Computed values

compound & space group & case & method & remark & substitution energy [eV] \\
\hline
Co2HfSi2 & I4/mmm, No. 139 & As-for-Si substitution (As_Si), 1 of 10 replaced & rSCAN & doubtful: it includes the strain energy of another functional's geometry & 0.66 \\
ordered GaSb0.75P0.25 & P-43m, No. 215 & Pb-for-Ga substitution (Pb_Ga), 1 of 16 replaced & SevenNet-l3i5 (machine-learned potential) & - & 0.62 \\
ordered MgSn0.25Si0.75N2 & C2, No. 5 & Ga-for-Si substitution (Ga_Si) (site 2 of 2), 1 of 6 replaced & PBEsol+D3(BJ) & doubtful: it includes the strain energy of another functional's geometry & 3.87 \\
In2PSb & P-4m2 & As substituting for Sb, 1 in 8 & PET-OMAD-S+D3(BJ) (machine-learned potential) & - & -0.38 \\
Cu2InGaO4 & P-3m1 & Sn substituting for Ga, 1 in 4 & GGA-PBE & - & 1.10 \\
WMoCuAl5 & P4/mmm, No. 123 & Cr-for-W substitution (Cr_W), 1 of 4 replaced & PET-OMat-S (machine-learned potential) & - & 0.07 \\
ordered InSb0.25As0.75 & P-43m, No. 215 & Se-for-Sb substitution (Se_Sb), 1 of 4 replaced & GGA-PBEsol & doubtful & -0.44 \\
rhombohedral Sb & R-3m & As substituting for Sb, 1 in 32 & r2SCAN+rVV10 & doubtful: it includes the strain energy of another functional's geometry & 0.08 \\
ordered Sn0.25Ge0.375Si0.375 & P1, No. 1 & P-for-Ge substitution (P_Ge) (site 2 of 6), 1 of 12 replaced & PET-OMAD-S (machine-learned potential) & - & 0.21 \\
ordered Mg0.5Cd0.25Zn0.25S & R3m, No. 160 & P-for-S substitution (P_S) (next to 3 Mg and 1 Zn), 1 of 16 replaced & PET-OMat-S (machine-learned potential) & - & 2.94 \\
In2GaN3 & P63mc, No. 186 & S-for-N substitution (S_N) (next to 1 Ga and 3 In), 1 of 18 replaced & MACE-MPA-0+D3(BJ) (machine-learned potential) & - & 0.50 \\
gamma-Si3N4 & - & In-for-Si substitution (In_Si) (6-fold site), 1 of 12 replaced & GGA-PBE & doubtful & 6.33 \\
CuBiOTe & P4/nmm, No. 129 & Sb-for-Te substitution (Sb_Te), 1 of 8 replaced & PBE+D3(BJ) & doubtful: it includes the strain energy of another functional's geometry & 0.65 \\
Nb2CP & P63/mmc, No. 194 & Mo-for-Nb substitution (Mo_Nb), 1 of 16 replaced & r²SCAN & - & 1.41 \\
In2Ga5P5As2 & Cm, No. 8 & Ge-for-As substitution (Ge_As) (site 2 of 2), 1 of 6 replaced & PET-OMAD-S+D3(BJ) (machine-learned potential) & - & 1.10 \\
ordered Si0.5Ge0.5 & Cm, No. 8 & Ga-for-Si substitution (Ga_Si) (site 2 of 4), 1 of 16 replaced & GGA-PBEsol & - & 0.38 \\